Compound	System	Theory	Remark	min(a, b, c) [Å]	Middle lattice parameter [Å]	Lattice constant along the longest crystallographic axis [Å]	Volume per f.u. [Å^3]	Largest displacement magnitude u_max from ideal positions [Å]
anatase TiO2 with 2 Y for Ti and 1 W for Ti in 8 formula units	lowest arrangement found, stress-free, space group P1	r2SCAN+rVV10	not checked against measurements; the anatase cell is partly reconstructed	3.723	3.845	10.589	37.21	1.26
anatase polymorph of TiO2 with substitution of 1 Ti by La and 1 O by Cl in every 8 formula units	most stable ordering identified (Cm), optimized at zero stress	r2SCAN+rVV10	not checked against measurements; the anatase cell is partly reconstructed	3.740	4.216	9.897	38.91	1.49